The (110) surface of titania(B) (thickness t = 7.1 Å) was studied in GGA-PBEsol, where its electron affinity χ equals 4.5 eV. When TiO2 (phase not stated) is measured, the electron affinity is 4.8 eV (single crystal, (110) face, derived from measured work function minus bulk Fermi level depth, UPS and conductivity). tetragonal ordered InAs0.2Sb0.8 (space group I-4m2, #119) was studied in PET-MAD-S 1.6 (machine-learned potential), where its bulk modulus K equals 46 GPa.